Calculated properties

MgCd2(PO4)2 (space group P-1, triclinic) / r2SCAN+U / volume: 12.9 Å³/atom
MnPdF6 (space group R-3, rhombohedral) / r2SCAN / volume: 12.2 Å³/atom
Cu2AlBS4 (space group I-4, tetragonal) / r2SCAN / volume: 16.1 Å³/atom
RbLiSe (space group P4/nmm, tetragonal) / r2SCAN+rVV10 / volume: 26.0 Å³/atom